DFT results

orthorhombic Sb2Se3 [Pnma] by PBE0-1/3 → calculated smallest direct gap 2.442 eV, median energy of the optical transitions 4.390 eV; vs experiment: smallest direct gap = 1.22 eV
Ge6Si5C5 [Cm] by GGA-PBEsol → lattice constant a 13.67 Å, lattice constant b 3.091 Å, lattice constant c 12.74 Å, density 4.540 g/cm³, mean distance to the nearest neighbour 1.945 Å, β of the conventional cell 120.1 °
FeGa [Pm-3m], at the lattice parameters of AgGa by LDA → calculated band gap 0.00 eV
Ta3Ir2PdGaAlIn [Pm], +0.75% uniaxial strain along [001] by OFR2 → density of states within about 0.2 eV of the Fermi level 0.451 states/eV per atom
CrNi₂Al [P4₂/mmc] by r²SCAN → magnetic moment 1.11 μB per atom
Y₂HfO₅ [Cmcm], -1.2% biaxial strain parallel to (001) by r²SCAN → electron effective mass 0.52 electron masses
Sn2Ge7Si [Cm] by r²SCAN → lattice constant a 21.45 Å, lattice constant b 4.117 Å, lattice constant c 5.821 Å, density 5.194 g/cm³, mean distance to the nearest neighbour 2.470 Å, β of the conventional cell 105.7 °
Nb₅Ir₄Pd [P4/mmm], [001] axis strained uniaxially by +1% by GGA-PBEsol → density of states within about 0.2 eV of the Fermi level 0.829 states/eV per atom, energy relative to the unstrained cell 1.341 meV/atom, uniaxial stress, positive in tension 3.162 GPa
ZrTiVN4 [Cmc21] by TM (remark: doubtful: it includes the strain energy of another functional's geometry) → formation energy -1.40 eV per atom
LaPtPdIn₂ [P4/nmm], at the lattice parameters of LaPtPdAl₂ by GGA-PBEsol → mean distance to the nearest neighbour 2.650 Å, mean distance from the In site to its first shell of neighbours 2.528 Å
Sr₃Lu₂O₅Te [P4/mmm], at the lattice parameters of Sr₃Sc₂O₅Te by HSE06 → calculated band gap 3.07 eV
InAl3N3As [Cm] by MS-PBEl → volume 16.8 Å³ per atom